Simulation summary

With ωB97M-V/SMD//B3LYP-D4 with 12 explicit outer waters, we obtain for [Ru(C6H4O2)(H2O)4]⁺(aq) (octahedral, doublet, ligand bound by 2 phenolic O; ligand, in any protonation state: catecholate) an intrinsic atomic orbital charge summed over the explicit outer waters of 0.41 e.
With ωB97M-V/SMD//B3LYP-D4 with 12 explicit outer waters, we obtain for [Ni(C3H4N2)(H2O)5]²⁺ in aqueous solution (octahedral, triplet, ligand bound by 1 ring N, protonated at ring N; ligand, in any protonation state: imidazole) an intrinsic atomic orbital charge summed over the explicit outer waters of 0.49 e.
Calculations on [Al(C4H5NO4)(H2O)3]⁺(aq) (octahedral, singlet, ligand bound by 1 amine N and 2 carboxyl O; ligand, in any protonation state: iminodiacetate) with ωB97M-V/SMD//B3LYP-D4 with 12 explicit outer waters yield an intrinsic atomic orbital charge summed over the explicit outer waters of 0.43 e.
Calculations on [Cu(C2H8N2)(H2O)3]²⁺ in aqueous solution (square pyramidal, doublet, ligand bound by 2 amine N; ligand, in any protonation state: ethylenediamine) with ωB97M-V/SMD//B3LYP-D4 with 12 explicit outer waters yield an intrinsic atomic orbital charge summed over the explicit outer waters of 0.42 e.
With ωB97M-V/SMD//B3LYP-D4 with 12 explicit outer waters, we obtain for [Mn(O2)(H2O)4]⁺(aq) (octahedral, quintet, ligand bound by 2 O; ligand, in any protonation state: peroxide) (remark: spin-contaminated) an intrinsic atomic orbital charge summed over the explicit outer waters of 0.43 e.
With ωB97M-V/SMD//B3LYP-D4 with 12 explicit outer waters, we obtain for [Cu(C3H5NO2S)(H2O)3] dissolved in water (square pyramidal, doublet, ligand bound by 1 amine N and 1 thiol S; ligand, in any protonation state: L-cysteinate) an intrinsic atomic orbital charge summed over the explicit outer waters of -0.05 e.
With ωB97M-V/SMD//B3LYP-D4 with 12 explicit outer waters, we obtain for aqueous-phase [B(C2H3O2)(OH)3]− (tetrahedral, singlet, ligand bound by 1 carboxyl O; ligand, in any protonation state: acetate) an intrinsic atomic orbital charge summed over the explicit outer waters of -0.26 e.
Calculations on [Y(C6H5O7)(H2O)5] dissolved in water (dodecahedral, singlet, ligand bound by 1 alcohol OH and 2 carboxyl O, protonated at coordinated alcohol O; ligand, in any protonation state: citrate) with ωB97M-V/SMD//B3LYP-D4 with 12 explicit outer waters yield an intrinsic atomic orbital charge summed over the explicit outer waters of 0.20 e.
Calculations on [Fe(C3H3O4)(H2O)5]²⁺ in aqueous solution (octahedral, sextet, ligand bound by 1 carboxyl O, protonated at carboxyl O; ligand, in any protonation state: malonate) with ωB97M-V/SMD//B3LYP-D4 with 12 explicit outer waters yield an intrinsic atomic orbital charge summed over the explicit outer waters of 0.78 e.
With ωB97M-V/SMD//B3LYP-D4 with 12 explicit outer waters, we obtain for aqueous [Ce(SO4)2(OH)(H2O)3]⁻ (dodecahedral, singlet, ligand bound by 4 sulfuryl O; ligand, in any protonation state: sulfate) an intrinsic atomic orbital charge summed over the explicit outer waters of 0.06 e.
Calculations on [Co(CH5N)(H2O)5]²⁺ in aqueous solution (octahedral, quartet, ligand bound by 1 amine N; ligand, in any protonation state: methylamine) with ωB97M-V/SMD//B3LYP-D4 with 12 explicit outer waters yield an intrinsic atomic orbital charge summed over the explicit outer waters of 0.47 e.
Calculations on aqueous [MoO2(C4H4O6)(OH)(H2O)]⁻ (octahedral, singlet, ligand bound by 1 alcohol O and 1 carboxyl O, protonated at alcohol O and carboxyl O; ligand, in any protonation state: L-tartrate) with ωB97M-V/SMD//B3LYP-D4 with 12 explicit outer waters yield an intrinsic atomic orbital charge summed over the explicit outer waters of -0.30 e.
Calculations on [Al(C6H13NO4)(OH)(H2O)4]²⁺ in aqueous solution (octahedral, singlet, ligand bound by 1 carboxyl O, protonated at alcohol O ×2 and amine N; ligand, in any protonation state: bicinate) with ωB97M-V/SMD//B3LYP-D4 with 12 explicit outer waters yield an intrinsic atomic orbital charge summed over the explicit outer waters of 0.40 e.
With ωB97M-V/SMD//B3LYP-D4 with 12 explicit outer waters, we obtain for [PtCl(OH)3(H2O)2] dissolved in water (octahedral coordination, spin singlet) an intrinsic atomic orbital charge summed over the explicit outer waters of 0.03 e.
With ωB97M-V/SMD//B3LYP-D4 with 12 explicit outer waters, we obtain for [BiF3(H2O)4] dissolved in water (capped trigonal prismatic, singlet) an intrinsic atomic orbital charge summed over the explicit outer waters of 0.01 e.
With ωB97M-V/SMD//B3LYP-D4 with 12 explicit outer waters, we obtain for [Ce(C2O4)(H2O)6]²⁺ in aqueous solution (square antiprismatic, singlet, ligand bound by 2 carboxyl O; ligand, in any protonation state: oxalate) an intrinsic atomic orbital charge summed over the explicit outer waters of 0.66 e.
With ωB97M-V/SMD//B3LYP-D4 with 12 explicit outer waters, we obtain for [Zn(NCS)(H2O)5]⁺(aq) (octahedral, singlet, ligand bound by 1 N; ligand, in any protonation state: thiocyanate) an intrinsic atomic orbital charge summed over the explicit outer waters of 0.40 e.
Calculations on [Al(NH2OH)(H2O)5]3+ (solvent: water) (octahedral, singlet, ligand bound by 1 O on N, protonated at amine N; ligand, in any protonation state: hydroxylamine) with ωB97M-V/SMD//B3LYP-D4 with 12 explicit outer waters yield an intrinsic atomic orbital charge summed over the explicit outer waters of 0.86 e.
Calculations on [Sn(C2H8N2)(H2O)2]²⁺ in aqueous solution (seesaw, singlet, ligand bound by 2 amine N; ligand, in any protonation state: ethylenediamine) with ωB97M-V/SMD//B3LYP-D4 with 12 explicit outer waters yield an intrinsic atomic orbital charge summed over the explicit outer waters of 0.37 e.
Calculations on aqueous [TiO(C2H3O2)(OH)2(H2O)2]⁻ (octahedral, singlet, ligand bound by 1 carboxyl O; ligand, in any protonation state: acetate) with ωB97M-V/SMD//B3LYP-D4 with 12 explicit outer waters yield an intrinsic atomic orbital charge summed over the explicit outer waters of -0.34 e.
Calculations on aqueous [Pd(NH3)2(OH)(H2O)]⁺ (square planar, singlet) with ωB97M-V/SMD//B3LYP-D4 with 12 explicit outer waters yield an intrinsic atomic orbital charge summed over the explicit outer waters of 0.11 e.
With ωB97M-V/SMD//B3LYP-D4 with 12 explicit outer waters, we obtain for aqueous-phase [SbCl2(OH)4]− (octahedral coordination, spin singlet) an intrinsic atomic orbital charge summed over the explicit outer waters of -0.23 e.
Calculations on [Hf(C6H4O2)(OH)4]2− in water (octahedral, singlet, ligand bound by 2 phenolic O; ligand, in any protonation state: catecholate) with ωB97M-V/SMD//B3LYP-D4 with 12 explicit outer waters yield an intrinsic atomic orbital charge summed over the explicit outer waters of -0.71 e.
With ωB97M-V/SMD//B3LYP-D4 with 12 explicit outer waters, we obtain for [Ce(OH)(H2O)7]²⁺ in aqueous solution (dodecahedral, doublet) an intrinsic atomic orbital charge summed over the explicit outer waters of 0.37 e.